DFT results

Formula & Symmetry & System & Theory & Result & lab value \\
\hline
LiBa₄CuO₄(CO₃)₂ & I4̄2m, tetragonal & - & DFT (r2SCAN) & ρ_calc 5.27 g/cm3; energy relative to competing phases -27 meV/atom; cohesive energy per atom 5.50 eV per atom & - \\
In3AlN4 & Cm & - & DFT (r2SCAN) & ρ_calc 6.26 g/cm3; energy relative to competing phases 69 meV/atom; cohesive energy per atom 4.16 eV per atom & - \\
ZrPd₆Au & P4/mmm, tetragonal & - & DFT (r2SCAN) & ρ_calc 12.18 g/cm3; energy relative to competing phases 1 meV/atom; cohesive energy per atom 4.71 eV per atom; density of states at the Fermi energy 0.52 per eV per atom & - \\
Sc₅TaN₆ & C2/m, monoclinic & - & DFT (PBEsol) & ρ_calc 6.23 g/cm3; energy relative to competing phases 1 meV/atom; density of states at the Fermi energy 0.19 per eV per atom & - \\
Ag₂Cd₃ & C2/m, monoclinic & - & DFT (r2SCAN) & ρ_calc 9.60 g/cm3; energy relative to competing phases 20 meV/atom; cohesive energy per atom 1.83 eV per atom; density of states at the Fermi energy 0.23 per eV per atom & - \\
Y₁₂Zr₁₂ON₁₈ & P1, triclinic & spin-paired calculation & DFT (r2SCAN) & ρ_calc 6.27 g/cm3; cohesive energy per atom 6.58 eV per atom; density of states at the Fermi energy 0.375 per eV per atom & - \\
BaLu₂Se₄ & Pnma, orthorhombic & - & DFT (r2SCAN) & ρ_calc 6.84 g/cm3; energy relative to competing phases -57 meV/atom; cohesive energy per atom 5.21 eV per atom & density 6.97 g/cm³ (CaFe2O4 type, X-ray) \\
Hf₄Zr₃B₂N₆ & C2/m, monoclinic & spin-paired calculation & DFT (r2SCAN) & ρ_calc 9.23 g/cm3; cohesive energy per atom 7.13 eV per atom; density of states at the Fermi energy 0.061 per eV per atom & - \\
Ba₂Ru₇O₁₈ & P1̄, triclinic & - & DFT (r2SCAN) & ρ_calc 6.46 g/cm3; energy relative to competing phases -4 meV/atom; cohesive energy per atom 5.19 eV per atom & - \\
Mg₄Sn₄O₁₁ & P1, triclinic & - & DFT (r2SCAN) & ρ_calc 5.71 g/cm3; energy relative to competing phases 133 meV/atom; cohesive energy per atom 4.83 eV per atom & - \\
CaCoOTe & P6₃mc, hexagonal & - & r2SCAN+U & ρ_calc 4.77 g/cm3 & - \\
HgCdSbCl & Pmma, orthorhombic & - & r2SCAN+rVV10 & ρ_calc 5.90 g/cm3; energy relative to competing phases 67 meV/atom; cohesive energy per atom 2.03 eV per atom & - \\
Ca2VO4Br & Pbcm & - & DFT (r2SCAN) & ρ_calc 3.63 g/cm3; energy relative to competing phases -13 meV/atom; cohesive energy per atom 5.69 eV per atom & - \\
corundum-type Mg₄Ta₂O₉ & - & - & DFT (r2SCAN) & ρ_calc 6.20 g/cm3; energy relative to competing phases -24 meV/atom; cohesive energy per atom 6.32 eV per atom & - \\
Y₃In₅S₁₂ & P2₁/m, monoclinic & - & DFT (r2SCAN) & ρ_calc 4.51 g/cm3; energy relative to competing phases 11 meV/atom; cohesive energy per atom 4.36 eV per atom & - \\
Zr₃Rh₄Ga₈ & Fm3̄m, cubic & - & DFT (r2SCAN) & ρ_calc 8.68 g/cm3; energy relative to competing phases 39 meV/atom; cohesive energy per atom 4.83 eV per atom; density of states at the Fermi energy 0.30 per eV per atom & - \\
Nd₂O₂(O₂) & C2/m, monoclinic & - & DFT (r2SCAN) & ρ_calc 6.70 g/cm3; energy relative to competing phases -59 meV/atom & - \\
Mg4Ni5Sb4 & R3m & - & DFT (r2SCAN) & ρ_calc 6.57 g/cm3; energy relative to competing phases 30 meV/atom; cohesive energy per atom 3.47 eV per atom; density of states at the Fermi energy 0.45 per eV per atom & - \\
AgInW2O8 & P2/c & - & DFT (r2SCAN) & ρ_calc 7.89 g/cm3; energy relative to competing phases -23 meV/atom; cohesive energy per atom 5.62 eV per atom & - \\
AcPt₂In & Pnma, orthorhombic & - & DFT (r2SCAN) & ρ_calc 12.78 g/cm3; energy relative to competing phases -27 meV/atom; cohesive energy per atom 5.37 eV per atom; density of states at the Fermi energy 0.57 per eV per atom & - \\
PN₅S₃F₂ & R3m, rhombohedral & - & r2SCAN+rVV10 & ρ_calc 2.29 g/cm3; energy relative to competing phases 510 meV/atom; cohesive energy per atom 3.72 eV per atom & - \\
TaVGeC & P3̄m1, trigonal & - & DFT (r2SCAN) & ρ_calc 10.12 g/cm3; energy relative to competing phases 38 meV/atom; cohesive energy per atom 6.54 eV per atom; density of states at the Fermi energy 0.49 per eV per atom & - \\
MgHf5N6 & C2/m & - & DFT (r2SCAN) & ρ_calc 12.19 g/cm3; energy relative to competing phases 22 meV/atom; cohesive energy per atom 7.08 eV per atom; density of states at the Fermi energy 0.23 per eV per atom & - \\
AuInO₂ & P6₃/mmc, hexagonal & - & DFT (r2SCAN) & ρ_calc 9.68 g/cm3; cohesive energy per atom 4.05 eV per atom & - \\